DFT results

* TiVAs (space group P4/nmm), (100) surface, 10.6 Å film: GGA-PBEsol density of states within about 0.2 eV of the Fermi level 0.861 states/eV per atom
* InGa<sub>5</sub>P<sub>3</sub>As<sub>3</sub> (space group P3m1), Pb substitutional on In (Pb<sub>In</sub>), 1 in 4: GGA-PBEsol (remark: doubtful) net spin moment of the cell 0.331 μB, largest spin moment on one atom 0.034 μB
* Cd2SnBr6 (space group C2/m), sheet, 1 layer: HISS+SOC electron affinity 3.3 eV
* ordered Hf<sub>0.25</sub>Zr<sub>0.75</sub> (space group Pmm2), neutral Zr self-interstitial (Zr<sub>i</sub>), 32-atom cell: r2SCAN meta-GGA (remark: doubtful: the result may have an error that comes from the set-up or the analysis) largest shift of a host atom 1.811 Å
* Y4AlCl5 (space group P-1): GGA-PBEsol density of states within about 0.4 eV of the Fermi level 0.372 states/eV per atom
* V<sub>11</sub>Cr(010) surface (space group Cmmm), 18.8 Å film: DFT-LDA work function 5.2 eV
* BaCaCu<sub>2</sub>Si<sub>2</sub> (space group P-3m1), Sb substitutional on Si (Sb<sub>Si</sub>), 1 in 8: HSE06 hybrid DFT (remark: doubtful) density of states within about 0.4 eV of the Fermi level 0.350 states/eV per atom
* Pt4SSe5Te2 (space group P1), neutral Pt-on-Te antisite (site 1 of 2), 24-atom cell: r²SCAN+rVV10 mean outward shift of the defect site's first shell of neighbours -0.089 Å, largest shift of a host atom 0.318 Å
* Sr<sub>3</sub>CaHf<sub>4</sub>Sb<sub>8</sub> (space group R-3m): SCAN+rVV10 density of states within about 0.4 eV of the Fermi level 0.216 states/eV per atom
* Ni3Cu (space group R-3m): WC (remark: doubtful: it includes the strain energy of another functional's geometry) energy of formation 0.0 eV/atom
* Sc<sub>5</sub>TeSe<sub>5</sub> (space group P-1), neutral Se-site vacancy (V<sub>Se</sub>) (site 2 of 3), 33-atom cell: HSE06 hybrid DFT density of states within about 0.4 eV of the Fermi level 0.365 states/eV per atom
* V<sub>3</sub>Ga<sub>2</sub>(100) surface (space group P4/mbm), 13.0 Å film: r²SCAN+SOC work function 4.4 eV
* double perovskite Ba2CdWO6 (space group Fm-3m): DD-RSH-CAM computed widest gap near the Fermi level 5.683 eV, computed gap between filled and empty levels 5.683 eV
* Ca8BiAs3O2 (space group Amm2): GGA-PBEsol hole mass (harmonic mean over directions) 0.279 m_e, energy of mixing from Ca4Bi2O and Ca4As2O in the I4/mmm structure 11.04 meV/atom
* Pd<sub>9</sub>Ag<sub>2</sub>Sn (space group P4/mmm), neutral Sn-on-Ag antisite defect (Sn<sub>Ag</sub>), 24-atom cell: r2SCAN meta-GGA density of states within about 0.4 eV of the Fermi level 0.746 states/eV per atom
* ErCuAl (space group P-62m), (10-10) surface, 6.0 Å film: GGA-PBEsol mean distance to the nearest neighbour 2.627 Å, distance between the film's outermost nuclei 4.865 Å, shortest distance between two atoms 2.525 Å